Simulation summary

Neutral H at an interstitial site (H_i) in SrC2-I (24-atom simulation cell, C-rich chemical potentials) was studied in GGA-PBEsol (remark: doubtful: it includes the strain energy of another functional's geometry), where its defect formation enthalpy ΔHf equals 0.3 eV.